Na2SnO3 [Cmcm] was studied in DFT-LDA (remark: doubtful: it includes the strain energy of another functional's geometry), where its formation energy equals -1.84 eV/atom. In the lab, Na2SnO3 (phase not stated) shows a formation enthalpy of -276 kcal/mol (298 K).